cubic Mg6 O8 Ru1 (Fm-3m, no. 225); hybrid DFT (HSE06); calculated E_gap: 2.0 eV
LiBa4GaSb4 (I222); HSE06 with spin-orbit coupling; calculated E_gap: 0.7 eV
monoclinic Ge1 Ru3 Sc1 (P2/m, no. 10); DFT (r2SCAN); calculated E_gap: 0.0 eV
cubic As1 Co1 Zr1 (F-43m, no. 216); hybrid DFT (HSE06); calculated E_gap: 1.9 eV
monoclinic Au5 La3 Si2 (Cm, no. 8); DFT (r2SCAN); calculated E_gap: 0.0 eV
NaCa3MgAlIr2O12 (I41/a); DFT (r2SCAN); calculated E_gap: 0.3 eV
hexagonal B2 Ba1 O6 Ti1 (P6_3/m, no. 176); hybrid DFT (HSE06); calculated E_gap: 4.2 eV
MgNb2N4 (Fd-3m); hybrid DFT (HSE06); calculated E_gap: 0.9 eV